| formula | space group | method | remark | energy relative to the composition-weighted average of Zr2ZnIn and Hf2ZnIn in their P4/mmm forms [meV atom⁻¹] |
|---|---|---|---|---|
| ordered Hf1.5Zr0.5ZnIn | I4mm | DFT (LDA) | doubtful: it includes the strain energy of another functional's geometry | -1.457 |